First-principles data

calcite-type cadmium carbonate, at a pressure of 3 GPa
functional: TASK
computed band gap Eg: 4.9 eV